Relaxed structures from a DFT study of a free-standing (011) film of 12 cation layers cut from polar orthorhombic (Pca21) HfO2; polar axis c, bare

They can include metastable forms, forms that only their symmetry keeps from distorting, and reference structures, such as a clean host or a free molecule. Many lattices were held, and may come from another functional. Learned potentials proposed many of the starting structures, and made any amorphous part.

A film (24 Hf and 48 O atoms), relaxed in r2SCAN+rVV10:
72
Lattice="5.2247 0 0 0 7.1084 0 0 0 34.4" pbc="T T F"
O 4.182 1.647 6.988
O 1.476 1.699 7.056
O 1.095 5.278 7.209
Hf 0.309 0.064 7.346
O 3.782 4.571 7.408
Hf 0.164 3.359 7.514
Hf 2.901 1.64 8.673
O 4.129 6.915 8.757
Hf 2.602 5.283 8.851
O 1.503 0.056 8.96
O 1.733 3.374 9.058
O 4.509 2.811 9.214
O 3.81 5.075 10.533
O 1.224 5.35 10.683
Hf 5.086 6.993 10.736
O 3.327 1.081 10.76
Hf 0.181 3.568 10.895
O 0.773 1.59 11.207
O 4.076 3.321 12.386
Hf 2.485 1.715 12.545
O 1.485 3.582 12.535
Hf 2.788 5.194 12.459
O 4.511 6.428 12.581
O 1.849 6.882 12.956
O 3.787 1.508 14.141
O 1.183 1.795 14.306
Hf 5.06 3.397 14.325
O 3.334 4.666 14.37
Hf 0.15 7.08 14.386
O 0.745 5.115 14.756
O 4.037 6.844 15.939
O 1.415 0.016 16.104
Hf 2.753 1.616 16.052
O 4.473 2.86 16.178
Hf 2.44 5.284 16.155
O 1.823 3.324 16.525
O 3.763 5.05 17.722
O 3.302 1.078 17.946
O 1.161 5.344 17.896
Hf 5.031 6.936 17.863
Hf 0.13 3.507 17.98
O 0.724 1.536 18.332
O 4.033 3.271 19.53
Hf 2.744 5.152 19.634
Hf 2.422 1.715 19.724
O 1.417 3.55 19.669
O 4.459 6.409 19.744
O 1.822 6.86 20.137
O 3.741 1.501 21.301
O 1.142 1.774 21.467
Hf 5.001 3.354 21.518
O 3.267 4.585 21.529
Hf 0.091 7.055 21.544
O 0.681 5.088 21.903
O 3.953 6.802 23.065
Hf 2.694 1.61 23.169
Hf 2.357 5.25 23.265
O 1.345 7.102 23.27
O 4.429 2.804 23.38
O 1.75 3.292 23.713
O 3.72 4.984 24.782
Hf 4.944 6.855 25.049
O 3.23 1.02 25.072
O 1.179 5.333 25.096
Hf 0.012 3.497 25.32
O 0.636 1.511 25.534
Hf 2.663 5.173 26.635
Hf 2.298 1.673 26.701
O 3.785 3.203 26.709
O 4.446 6.148 26.791
O 1.338 3.534 26.94
O 2.036 6.956 27.412
